First-principles data

| crystal | space group | system | functional | remark | EA [eV] | experiment |
|---|---|---|---|---|---|---|
| hexagonal GeO2 | - | (0001) surface plane, 5.8-Å-thick slab | HSE06@PBE | - | 5.82 | - |
| Hf3SnS6Se2 | - | freestanding sheet | r2SCAN | - | 6.02 | - |
| SiGe | Pnma | (001) surface, 6.8 Å film, hydrogen-capped | HSEsol | - | 3.45 | - |
| Pb3Cd2Se5 (lead cadmium selenide) | C2/m | (010) surface plane, 6.0-Å-thick slab | LDA | - | 3.82 | - |
| HgZnO2 | P3m1 | (11-20) surface, 5.1 Å film | PBE | - | 4.61 | - |
| InGaNSb | R3m | (11-20) surface plane, 7.8-Å-thick slab | PW91 | - | 4.27 | - |
| Li2GaAlO4 (lithium gallium aluminum oxide) | C2/m | (010) surface plane, 4.3-Å-thick slab | PBE | - | 3.42 | - |
| SnPt2S3Se3 | - | neutral missing Se atom (v_Se) (site 3 of 3) in a sheet, simulation box of 27 atoms | PBE | doubtful | 4.91 | - |
| SnSb2Se2Te2 | R3m | freestanding sheet, number of layers: 1 | rev-vdW-DF2 | doubtful | 4.50 | - |
| Si-I | - | (111) surface plane, hydrogen-terminated film, 9.4 Å thick | HSEsol | - | 3.53 | - |
| ZnGa2S4 (zinc gallium sulfide) | - | freestanding sheet | HSEsol | - | 3.59 | - |
| beta-Si3N4 | P63/m | (0001) surface, 4.4 Å film | PBEsol+D3(BJ) | - | 4.68 | Si3N4 (amorphous): electron affinity = 2.1 eV |
| MnHgSeTe | P3m1 | (11-20) surface plane, 8.8-Å-thick slab | LDA | not the ground state | 4.75 | - |
| MgHgSeTe | R3m | (11-20) surface plane, 4.4-Å-thick slab | WC | - | 3.57 | - |
| monoclinic AlNbO4 | - | (100) surface plane, 11.7-Å-thick slab | HSE06 | - | 3.89 | - |
| In3Se2S | Cm | freestanding sheet, number of layers: 1 | optB88-vdW | - | 4.74 | - |
| As3SbSe3Te3 | - | freestanding sheet | HSE06 | doubtful | 4.58 | - |
| fergusonite LaNbO4 | C2/c | (010) surface plane, 17.1-Å-thick slab | PBEsol | - | 3.37 | - |
| SnGeSeTe | P21/m | sheet, 1 layer | rev-vdW-DF2 | doubtful | 3.53 | - |
| alpha-cristobalite SiO2 | P41212 | (100) surface, 5.0 Å film | MS2 | - | 2.45 | SiO2 (amorphous): electron affinity = 0.9 eV (298 K) |
| ordered InTe0.5Se0.5 | - | freestanding sheet | WC | doubtful | 4.06 | - |
| SnPtSe4 (tin platinum selenide) | - | freestanding sheet | WC | - | 4.60 | - |
| antifluorite Li2Te | Fm-3m | (111) surface plane, 14.9-Å-thick slab | PBE+D3(BJ)+SOC | - | 1.73 | - |
| antifluorite Li2Se | - | (111) surface plane, 17.4-Å-thick slab | RPBE | - | 1.09 | - |
| CuPt-ordered Ga0.5Al0.5As | - | (11-20) surface plane, 18.0-Å-thick slab | PBE+D3(BJ) | - | 4.22 | - |
| BiSbSeTe2 | P21/m | freestanding sheet, number of layers: 1 | HSEsol | - | 4.45 | - |
| orthorhombic Ta3N5 | - | (001) surface plane, 15.5-Å-thick slab | LDA | - | 4.02 | - |
| FePdSi2 (iron palladium silicide) | P21 | (001) surface plane, 4.7-Å-thick slab | PBE | doubtful | 4.56 | - |
| wurtzite GaSb | - | (10-10) surface plane, 11.4-Å-thick slab | PBE | - | 4.08 | GaSb (cubic, F-43m): electron affinity = 4.06 eV (300 K) |
| Li2NbBiO6 (lithium niobium bismuth oxide) | R-3 | (11-20) surface plane, 5.2-Å-thick slab | PBEsol | - | 5.51 | - |
| Bi2Sb2Se3Te3 | Pm | sheet, 1 layer | LDA | - | 5.05 | - |
| Cu2InAlO4 | P-3m1 | (10-10) surface, 13.3 Å film | r2SCAN+rVV10 | - | 4.27 | - |